PBE predicts that a (10-10) slab of Hf2ZrCN2 [P-3m1] (5.6 Å film) has a mean distance to the nearest neighbour of 2.075 Å, a distance between the film's outermost nuclei of 4.215 Å and a shortest distance between two atoms of 2.036 Å. rVV10 gives a freestanding sheet of ordered Ge0.5Si0.5CrTe3 [R3] (1 layer) a mean distance to the nearest neighbour of 2.594 Å, a height between the outermost atoms of 3.495 Å and a lattice constant a of 6.906 Å. PBEsol gives a (100) film of Pd2Au3 (about 8 Å thick ({211} on the underlying cubic axes), with Ag for the outermost Pd) a mean distance to the nearest neighbour of 2.791 Å, a height between the outermost atoms of 7.216 Å and a distance from a replaced site to the nearest atom of the rest of the film of 2.792 Å. PBE gives a (010) slab of PdNiSi2 (palladium nickel silicide) [P21/m] (5.1 Å film) a mean distance to the nearest neighbour of 2.293 Å, a distance between the film's outermost nuclei of 3.359 Å and a shortest distance between two atoms of 2.231 Å.